DFT results

[r2SCAN+SOC] ordered In0.25Al0.75P0.25Sb0.75 (space group No. 160): computed band-gap energy = 0.5 eV